DFT results

## amorphous SiO2 after drying, with exposed, strained Si and a free OH coverage of 1.4 per nm², Si2H6 adsorbed, 1.45 nm² cell
transition-state theory on HSE06-D3(BJ)//r2SCAN+rVV10 results
remark: not checked against measurements; a lower, reacted state exists; one patch of a glass that a learned potential made; the slab has a lower form
Arrhenius activation energy of molecular desorption (250 °C): 0.54 eV
log10 of the rate constant of molecular desorption in s⁻¹ (150 °C): 9.1
log10 of the rate constant of molecular desorption in s⁻¹ (250 °C): 10.4
log10 of the rate constant of molecular desorption in s⁻¹ (350 °C): 11.2
log10 of the rate constant of molecular desorption in s⁻¹ (450 °C): 11.8

## amorphous Ta2O5 with 4.7 OH per nm², bis(ethylcyclopentadienyl)ruthenium adsorbed on a full inhibitor layer of trimethoxy(propyl)silane (bound by Si(nPr)(OMe)3 + H* → SiC5H13O2* + CH4O; 1.6 per nm²), less one molecule per cell,, 1.27 nm² cell
transition-state theory on HSE06-D3(BJ)//r2SCAN+rVV10 results
remark: not checked against measurements; one patch of a glass that a learned potential made; the slab has a lower form; with estimated vibrations
Arrhenius activation energy of molecular desorption (250 °C): 1.17 eV
log10 of the rate constant of molecular desorption in s⁻¹ (150 °C): 4.3
log10 of the rate constant of molecular desorption in s⁻¹ (250 °C): 7.0
log10 of the rate constant of molecular desorption in s⁻¹ (350 °C): 8.8

## a-Si3N4 with 4.3 NH2/nm² and 4.3 NH/nm², pinacolborane adsorbed, 1.16 nm² cell
transition-state theory on rev-vdW-DF2//r2SCAN+rVV10 results
remark: not checked against measurements; one patch of a glass that a learned potential made; the slab has a lower form
Arrhenius activation energy of molecular desorption (250 °C): 0.74 eV
log10 of the rate constant of molecular desorption in s⁻¹ (150 °C): 9.5
log10 of the rate constant of molecular desorption in s⁻¹ (250 °C): 11.2
log10 of the rate constant of molecular desorption in s⁻¹ (350 °C): 12.3
log10 of the rate constant of molecular desorption in s⁻¹ (450 °C): 13.1

## amorphous Al2O3 film surface with an areal OH density of 7.2/nm², MoO2Cl2 adsorbed on a full inhibitor layer of 1-octanethiol (bound by OctSH + OH* → C8H17S* + H2O; 4.5 per nm²), less one molecule per cell,, 1.11 nm² cell
transition-state theory on optB88-vdW//r2SCAN+rVV10 results
remark: not checked against measurements; one patch of a glass that a learned potential made; the slab has a lower form; with estimated vibrations
Arrhenius activation energy of molecular desorption (400 °C): 0.66 eV
log10 of the rate constant of molecular desorption in s⁻¹ (250 °C): 10.9
log10 of the rate constant of molecular desorption in s⁻¹ (400 °C): 12.3
log10 of the rate constant of molecular desorption in s⁻¹ (550 °C): 13.2

## pristine (100) surface of TiN, MoO2Br2 adsorbed, 1.16 nm² cell
transition-state theory on optB88-vdW//r2SCAN+rVV10 results
remark: not checked against measurements
Arrhenius activation energy of molecular desorption (250 °C): 4.25 eV
log10 of the rate constant of molecular desorption in s⁻¹ (150 °C): -31.9
log10 of the rate constant of molecular desorption in s⁻¹ (250 °C): -22.2
log10 of the rate constant of molecular desorption in s⁻¹ (350 °C): -15.7
log10 of the rate constant of molecular desorption in s⁻¹ (450 °C): -11.0

## clean tungsten (110) surface, bis(tert-butylimido)bis(dimethylamido)molybdenum adsorbed on a full inhibitor layer of aniline (bound by aniline → C6H6N* + ½ H2; 2.0 per nm²), less one molecule per cell,, 1.48 nm² cell
transition-state theory on optB88-vdW//r2SCAN+rVV10 results
remark: not checked against measurements; with estimated vibrations
Arrhenius activation energy of molecular desorption (250 °C): 2.34 eV
log10 of the rate constant of molecular desorption in s⁻¹ (150 °C): -4.4
log10 of the rate constant of molecular desorption in s⁻¹ (250 °C): 1.0
log10 of the rate constant of molecular desorption in s⁻¹ (350 °C): 4.6

## clean molybdenum (110) surface, MoO2Cl2 adsorbed on a full inhibitor layer of chlorotrimethylsilane (bound by SiMe3Cl → SiC3H9* + Cl*; 2.0 per nm²), less one molecule per cell,, 1.54 nm² cell
transition-state theory on r2SCAN+rVV10 results
remark: not checked against measurements; with estimated vibrations
Arrhenius activation energy of molecular desorption (400 °C): 5.35 eV
log10 of the prefactor of molecular desorption in s⁻¹ (400 °C): 18.2
log10 of the rate constant of molecular desorption in s⁻¹ (250 °C): -33.4
log10 of the rate constant of molecular desorption in s⁻¹ (400 °C): -21.9
log10 of the rate constant of molecular desorption in s⁻¹ (550 °C): -14.6

## clean ruthenium (0001) surface, C6H6 adsorbed, 1.01 nm² cell
transition-state theory on r2SCAN+rVV10 results
Arrhenius activation energy of molecular desorption (250 °C): 2.77 eV
log10 of the prefactor of molecular desorption in s⁻¹ (250 °C): 16.9
log10 of the rate constant of molecular desorption in s⁻¹ (150 °C): -16.2
log10 of the rate constant of molecular desorption in s⁻¹ (250 °C): -9.8
log10 of the rate constant of molecular desorption in s⁻¹ (350 °C): -5.6
log10 of the rate constant of molecular desorption in s⁻¹ (450 °C): -2.5